{"formula": "beta-SiC", "case": "N_C-v_Si pair, most stable configuration of each charge state", "xc": "HSE", "remark": "the spin is unsure; not checked against measurements", "acceptor ionization energy (0/-) [eV]": 1.58, "dε(0/-1)/dP, referenced to the VBM [meV/GPa]": -6, "pressure coefficient of the (0/-1) transition level relative to the conduction band, as depth below the CBM [meV/GPa]": 4}
{"formula": "alpha-Al₂O₃", "case": "Te_O defect, overall spin moment 1 μB when the defect charge is +1, 0 μB when it is 0", "xc": "r²SCAN", "remark": "this method missed its lab check", "(+/0) donor level above the valence band [eV]": 3.00, "donor ionization energy (+/0) [eV]": 4.15}
{"formula": "monoclinic HfO2", "sg": "P21/c", "case": "Ba on Hf's site next to a vacancy of O, on the O site with 3 Hf neighbours at a mean 2.08 Å, net spin 0 μB at charge 0 and 1 μB at charge -1", "xc": "HSE", "acceptor ionization energy (0/-) [eV]": 4.69, "(0/-) acceptor level below the conduction band [eV]": 1.03}